DFT results

ordered In<sub>0.5</sub>GaAl<sub>0.5</sub>O<sub>3</sub> [R3, rhombohedral] / DFT-LDA / calculated band gap 2.62 eV
wurtzite cadmium selenide [P6<sub>3</sub>mc, hexagonal] / DFT-LDA (remark: without LO-TO splitting) / top optical phonon 192 cm-1
Cu2FeGeSe4 [I-42m], on the lattice of Cu2FeSnSe4 / DFT-LDA / net moment 0.00 μB/atom
rock-salt SrS [Fm-3m] / HSE / calculated smallest direct gap 3.955 eV; vs experimental value: smallest direct gap 4.83 eV (NaCl structure, 2 K, at X)